First-principles data

bare TiN(100), bis(ethylcyclopentadienyl)ruthenium adsorbed on a full inhibitor layer of hexamethyldisilazane (bound by SiMe3(NHSiMe3) → Si2C6H18N* + ½ H2; 1.7 per nm²), less one molecule per cell,, 1.78 nm² cell; transition-state theory on optB88-vdW//r2SCAN+rVV10 (remark: not checked against measurements; with estimated vibrations); Arrhenius parameter E_a of molecular desorption at 250 °C: 1.39 eV; 150 °C rate constant for desorption as the intact molecule, as log10(k/s⁻¹): 1.6; 250 °C rate constant for desorption as the intact molecule, as log10(k/s⁻¹): 4.8; 350 °C rate constant for desorption as the intact molecule, as log10(k/s⁻¹): 7.0
Si0.5Ge0.5(100)(2×1) at 1 ML H coverage (one H on each dimer atom), reaction Ge-H* + SiHCl3 → Ge-SiHCl2* + HCl, 1.22 nm² cell, gas at 10 Pa; transition-state theory on r2SCAN+rVV10 (remark: this method missed its lab check on sticking probabilities; an upper limit; one random arrangement of the alloy; other bonds change too; with estimated vibrations); log10 of the pre-exponential factor for the reaction from the adsorbed state in s⁻¹ at 250 °C: 12.3; log10 of the first-order rate constant for reaction of the adsorbed species, in s⁻¹, at 250 °C: -4.1